DFT results

## B1 MgO, As incorporated on the O sublattice (As_O), net charge -1 e
HSE06 results
arsenic–magnesium distance for the 6 closest magnesium neighbors: 2.27 angstrom
longitudinal force constant Φ_L(As–Mg) for the 6 Mg atoms nearest to As: 11.5 eV/Å²